When tetragonal Y$_{2}$ScInN (P4/mmm) is calculated with vdW-DF3-opt2, the near-Fermi-level density of states (DOS, window half-width ≈ 0.4 eV) is 0.493 states/eV per atom. When trigonal Rh$_{2}$NiIn$_{3}$ (P$\bar{3}$m1) is calculated with HSE12s, the near-Fermi-level density of states (DOS, window half-width ≈ 0.4 eV) is 0.392 states/eV per atom.